{"formula": "Pb-doped Al Σ5 (210)[001] symmetric tilt grain boundary (fcc)", "case": "one solute per 0.89 nm² of boundary area", "xc": "DFT (r2SCAN)", "remark": "this method missed its lab check", "solute binding energy at the most stable site relative to a substitutional site in bulk Al, negative if bound [eV]": -1.27}